Computed values

Ag2SbOF5 (space group Imm2)
functional: SOGGA
mean electron mass: 0.52 m_e

scheelite NbLuO4 (space group I41/a), +2.4% biaxial strain in the (001) plane, other dimensions held
functional: PBEsol
mean electron mass: 2.01 m_e

B8 BaO, at 4 GPa
functional: GLLB-SC
mean electron mass: 0.53 m_e
measured: BaO (phase not stated) at ambient pressure: electron mass = 0.86 m_e (500 to 700 K, polaron, Hall mobility)

CFN (space group I4mm)
functional: optB88-vdW
mean electron mass: 0.82 m_e

GaInBaO4 (space group Imma)
functional: r²SCAN
mean electron mass: 0.30 m_e

WGa3Sc3O12 (space group R3)
functional: OFR2
remark: doubtful
mean electron mass: 3.39 m_e

ordered Mg0.25Zn0.75Se (space group Cc)
functional: PBEsol
mean electron mass: 0.12 m_e

9R-ZnS (space group R3m)
functional: rVV10
mean electron mass: 0.16 m_e
measured: ZnS (phase not stated): electron mass = 0.28 m_e (at Γ)

Al3InSTe5 (space group Cm)
functional: BEEF-vdW
mean electron mass: 0.43 m_e

Tl3ClBr2 (space group P-3m1)
functional: SCAN+rVV10
remark: doubtful
mean electron mass: 0.32 m_e

HfAg3NaTe4 (space group P-43m)
functional: MVS
mean electron mass: 1.27 m_e

C8H12O4 (space group P-1), at 6 GPa
functional: r2SCAN+D3(BJ)-ATM
mean electron mass: 2.92 m_e

C4H4I2HgN2 (space group C2/c)
functional: GLLB-SC
remark: doubtful
mean electron mass: 0.68 m_e

BiCoS3 (space group C2/m)
functional: r2SCAN+rVV10
mean electron mass: 0.24 m_e

GaCuBr4 (space group I-4)
functional: r²SCAN
mean electron mass: 0.45 m_e

C7H9N (space group Fdd2)
functional: HSE06+D3(BJ)
remark: doubtful
mean electron mass: 2.64 m_e